Calculations on the band of the N-C stretch of CH2 bonded to C and N (mixed with the N-C stretch of CH3 bonded to N; skeletal bend at Hf bonded to three N and O; one mode per cell) at the reacting site after the step O-H* + Hf(NEtMe)4 → O-Hf(NEtMe)3* + HNEtMe on Si(100)-(2×1), with one OH and one H on each dimer, and every OH on the same side of the row (1.2 nm² cell) with r2SCAN+rVV10 (remark: not checked against measurements; this method's intensities are noisy on Si and Ge, and weak ones by twofold or more; the product may have lower forms) yield an infrared intensity (per cell, field normal to the surface) of 11 km/mol.

With rev-vdW-DF2, we obtain for the band of the rock of CH3 bonded to N (mixed with the C-C stretch of CH bonded to two C and Hf; the 2nd highest in wavenumber of 3 such; 3 modes per cell) at the reacting site after the step O-H* + HfCp(NMe2)3 → O-Hf(C5H5)(NMe2)2* + HNMe2 on α-cristobalite SiO2(101) with 4.9 single silanols per nm² (1.6 nm² cell) (remark: not checked against measurements; the product may have lower forms) an infrared intensity (per cell, field normal to the surface) of 13 km/mol.